Simulation summary

GeSb2SeTe3 (R3m, rhombohedral); DFT (LDA) (remark: doubtful: the gap is so narrow that the bands may be inverted); hole conductivity effective mass (directional harmonic mean) 0.077 m_e
Sc4AsP3 (Pm-3m); DFT-PBEsol; mean atomic volume 19 Å³/atom
Ga2AlN3 (Imm2), neutral Ga-on-Al antisite, 30-atom cell, from the pure elements; PBE+D3 (remark: doubtful: it includes the strain energy of another functional's geometry); defect formation enthalpy ΔHf 1.9 eV
HfSiO4 (hafnium silicate) (F-43m, cubic), neutral Si vacancy, pure-element reservoirs, 24-atom supercell; DFT-PBEsol; defect formation enthalpy ΔHf 17.3 eV